Compound & Case & Functional & Remark & Electric quadrupole coupling constant C_Q of the O-17 nucleus [MHz] \\
\hline
InGaZnO$_{4}$ in a low-density amorphous state at 4.75 g/cm³ & O atom (bonded to 2 Ga and 1 Zn at 1.83 to 2.04 Å), pristine, quenched model 4 & LAK on r2SCAN geometries & such values missed their lab check; a learned potential made the glass & -4.40 \\